CO8Si2Sn (space group C2) by PBEsol => E_f -1.94 eV/atom
Cd3Mg5Se8 (space group P222) by PET-MAD-S 1.6 (machine-learned potential) => frequency of the lowest Γ-point optical mode (negative values denote imaginary frequencies) 45.82 1/cm
BiO6Pb2Ta (space group P4/mmm) by MACE-MPA-0 (machine-learned potential) => volume 15.6 Å3/atom
Hf2GeSiO8 (space group Cmm2) by PBE0@PBE => calculated bandgap energy 5.17 eV